Computed values

r²SCAN run on La3PSb5Y3 (P1) finished: V/N = 31.3 Å^3/atom
r²SCAN run on PdCu4Zn5 (P4/mmm) finished: V/N = 12.7 Å^3/atom
r²SCAN run on CoGeZr (Pnma) finished: V/N = 15.3 Å^3/atom
MACE-MPA-0 (machine-learned potential) run on AgCu4Hf (F-43m) finished: V/N = 14.1 Å^3/atom